Simulation summary

Compound	Symmetry	Case	Theory	ρ [g/cm3]	Cohesive energy (E_coh) [eV/atom]
KAgZrS3	Cmc21	spin-paired calculation	r²SCAN+rVV10	4.06	4.57